{"formula": "tetragonal LaVN2", "sg": "P4/nmm", "xc": "DFT (PBE)", "volume [Å³ per atom]": 13.7}
{"formula": "MnCo4P", "sg": "Pmn21", "xc": "r2SCAN meta-GGA", "volume [Å³ per atom]": 11.4}
{"formula": "CuTaS2", "sg": "P63mc", "xc": "DFT (PBE)", "magnetic moment [Bohr magnetons per atom]": 0.00}
{"formula": "rhombohedral calcium manganate (CaMnO3)", "sg": "R-3", "xc": "r2SCAN meta-GGA", "volume [Å³ per atom]": 11.5}
{"formula": "MgAl2O4 spinel", "sg": "Fd-3m", "experiment": "density 3.58 g/cm³ (spinel, transparent ceramic), cohesive energy 6.101 eV per atom", "xc": "r2SCAN meta-GGA", "crystal density [g/cm3]": 3.58, "formation energy with respect to competing phases [meV per atom]": -41, "atomization energy per atom [eV per atom]": 6.15}
{"formula": "HgReCl6", "sg": "P-31c", "xc": "HSE06 hybrid DFT", "calculated smallest direct band-gap energy E_g,dir [eV]": 2.52}
{"formula": "orthorhombic KSrCd4", "sg": "Imm2", "xc": "r2SCAN meta-GGA", "magnetic moment [Bohr magnetons per atom]": 0.00}
{"formula": "tetragonal NaRu4P4", "sg": "P4/nmm", "xc": "r2SCAN+rVV10", "magnetic moment [Bohr magnetons per atom]": 0.00}
{"formula": "CaNb3O6", "sg": "P6322", "xc": "DFT (PBEsol)", "crystal density [g/cm3]": 5.29, "electronic density of states at the Fermi level N(E_F) [per eV per atom]": 0.23}
{"formula": "tetragonal Cu2MnGaTe4", "sg": "I-42m", "xc": "HSE06 hybrid DFT", "E_f [eV per atom]": -0.39}
{"formula": "monoclinic P3O5F3", "sg": "Cm", "xc": "r2SCAN+D4", "magnetic moment [Bohr magnetons per atom]": 0.00}
{"formula": "rhombohedral Ni2Sn3As3", "sg": "R-3", "xc": "r2SCAN meta-GGA", "magnetic moment [Bohr magnetons per atom]": 0.00}